DFT results

Calculations on interstitial Zn in B-Ta2O5 (C2/c) with DD-RSH-CAM (remark: a lower state may be missing; this method missed its lab check on levels) yield an emission FWHM at 300 K for hole capture in charge state +1 of 0.61 eV. With DD-RSH-CAM, we obtain for substitutional nickel on the zinc site in ZnTe (zinc telluride) (#216) (remark: this method missed its lab check on levels) an emission FWHM at 300 K for hole capture in charge state -1 of 0.24 eV. Calculations on substitutional magnesium on the indium site in ZnInGaO₄ (IGZO) (#160) with DD-RSH-CAM (remark: a charge may not be stable; this method missed its lab check on levels) yield an emission FWHM at 300 K for electron capture in charge state 0 of 0.72 eV. With HSE06 hybrid DFT, we obtain for interstitial Ni in 2H-WS2 (P63/mmc) (remark: a lower state may be missing; this method missed its lab check on levels) an emission FWHM at 300 K for electron capture in charge state +1 of 0.23 eV. With HSE06 hybrid DFT, we obtain for Si on Al's site in YAG (Y3Al5O12) (Ia-3d) (on the 24d site with 4 O neighbours at a mean 1.77 Å) (remark: this method missed its lab check on levels) an emission FWHM at 300 K for hole capture in charge state 0 of 0.64 eV. Calculations on substitutional gold on the zinc site in Zn₂SnO₄ (dizinc stannate) (#91) (4c site, 4-fold coordinated by oxygen, average site–O distance 1.99 Å) with HSE06 hybrid DFT yield an emission FWHM at 300 K for hole capture in charge state -1 of 0.55 eV. With DD-RSH-CAM, we obtain for K on Hf's site in HfO2 (Pca21) (remark: a charge may not be stable) an emission FWHM at 300 K for electron capture in charge state -2 of 0.85 eV. With HSE06 hybrid DFT, we obtain for substitutional zirconium on the aluminum site in B3 aluminum monophosphide (remark: this method missed its lab check on levels) an emission FWHM at 300 K for hole capture in charge state 0 of 0.23 eV. With HSE06 hybrid DFT, we obtain for substitutional carbon on the gallium site in ZB gallium monoarsenide (remark: this method missed its lab check on levels) an emission FWHM at 300 K for hole capture in charge state 0 of 0.24 eV. Calculations on substitutional chlorine on the oxygen site in tetragonal perovskite barium metatitanate (substitutional site 1b, coordination number 2 with Ti ligands, mean bond length at the site 2.05 Å) with HSE06 hybrid DFT (remark: the perfect host is probably unstable at 0 K; this method missed its lab check on levels) yield an emission FWHM at 300 K for hole capture in charge state 0 of 0.61 eV. Calculations on substitutional lithium on the gallium site in α-gallium mononitride with DD-RSH-CAM yield an emission FWHM at 300 K for electron capture in charge state -1 of 0.54 eV. Calculations on interstitial Ru in CaF2 (Fm-3m) with DD-RSH-CAM (remark: a lower state may be missing; this method missed its lab check on levels) yield an emission FWHM at 300 K for hole capture in charge state +1 of 0.93 eV.